alpha-Al2O3 (space group R-3c), Cr on Al's site, charge -2, spin 5/2, about C3 symmetry, nucleus: Al with 6 O at 1.80 to 2.10 Å, 2.87 Å from the atom with the most spin, mean of 3 alike; PBEsol on HSE06 geometries (remark: the sign means little, as η is near 1); ²⁷Al nuclear quadrupole coupling constant (NQCC): -3.23 MHz
wurtzite AlN (space group P63mc), Cr on Al's site, charge 0, spin 3/2, about Cs symmetry, nucleus: Al with 4 N at 1.89 to 1.90 Å, 3.13 Å from the atom with the most spin; PBEsol on HSE06 geometries; ²⁷Al nuclear quadrupole coupling constant (NQCC): 2.01 MHz; N↑ − N↓ in the atom's Voronoi cell: 0.009 electrons